Calculated properties

Formula, Space group, System, Functional, Remark, Result
"ionizing electron–GaCl(NH3) collision in the gas phase that yields the GaCl cation, a neutral NH3 fragment and 2 free electrons", -, -, r2SCAN-D4//ωB97X-D3(BJ), not checked against measurements, "E_th (thermochemical, 0 K) 10.26 eV"
Cu2As, P4/nmm, r2SCAN structure, PBEsol + Boltzmann transport with a constant mean free path, the same calculation in r2SCAN missed its lab check, effective carrier density derived from the magnitude of the averaged Hall coefficient at 295 K 8.17 ×10²² cm⁻³; μ_H/λ at 295 K (mean free path λ in nm) 0.747 cm² V⁻¹ s⁻¹